PbZn3Se3Te [P3m1] was studied in PBEsol, where its harmonic average of the effective mass of holes over crystal directions equals 0.322 m0. InAlGaAs2P [Cm, No. 8] was studied in r2SCAN, where its harmonic average of the effective mass of holes over crystal directions equals 0.197 m0 and its enthalpy of mixing ΔH_mix from the P3m1 end members InAl2As2P and InGa2As2P equals 1.926 meV per atom.